Computed values

According to ωB97M-V/SMD//B3LYP-D4, the aqueous oxidation of the Si-Si bond of SiH(SiH3)2-SiH3 (a cluster model of silicon) by HO2⁻ (1 further explicit water, etchant at 1 mol/L, multistep oxidation) (remark: this method missed its lab check; with so few waters the barrier may be far off) has a gas-phase electronic component of the free-energy barrier at 25 °C of -159.3 kJ mol⁻¹, a continuum solvation contribution to ΔG‡ at 25 °C of 138.8 kJ mol⁻¹, a ZPE contribution to ΔG‡ at 25 °C of 3.4 kJ mol⁻¹, a thermal enthalpy correction to ΔG‡ (excluding ZPE) at 25 °C of 0.8 kJ mol⁻¹ and an entropic contribution (−TΔS‡) to the Gibbs free energy of activation at 25 °C of 45.9 kJ mol⁻¹.

According to ωB97M-V/SMD//B3LYP-D4, the wet-etch step in which HCl in water breaks the Al-N bond of the AlN cluster model AlCl₂(H₂O)-NHAl(OH)₂(H₂O) (route starting with metal binding of the new group, in 1 M pre-associated etchant with 3 extra explicit solvent waters) (remark: this method missed its lab check; a structure keeps a stray imaginary mode; the metal has fewer neighbors than in many solids, so may react far more easily than its film; the metal may hold too few waters; ωB97M-V's barriers on metals are below measured ones; forms with a further bridge, which can be much lower, were left out) has a gas-phase electronic component of the free-energy barrier at 25 °C of 60.6 kJ mol⁻¹, a continuum solvation contribution to ΔG‡ at 25 °C of 25.1 kJ mol⁻¹, a ZPE contribution to ΔG‡ at 25 °C of -6.2 kJ mol⁻¹, a thermal enthalpy correction to ΔG‡ (excluding ZPE) at 25 °C of -0.8 kJ mol⁻¹ and an entropic contribution (−TΔS‡) to the Gibbs free energy of activation at 25 °C of 3.5 kJ mol⁻¹.